First-principles data

InGaSe2 (Pmm2), Pb substituting for Ga (site 2 of 2), 1 in 8 | rVV10 (remark: doubtful) | total magnetic moment per cell: 0.222 Bohr magnetons | maximum site-projected spin moment: 0.034 Bohr magnetons
Sr2RuTlO6 (C2/m) | r²SCAN (remark: not the ground state) | theoretical energy gap between occupied and unoccupied states: 0.187 eV
WCrB (0 0 1) surface (No. 62), 10.6 Å film | r2SCAN+rVV10 | surface energy γ: 4.12 J m⁻²
Sr2Ag2In (C2/c), (100) surface, 5.1 Å film | r²SCAN | surface energy γ: 0.60 J m⁻²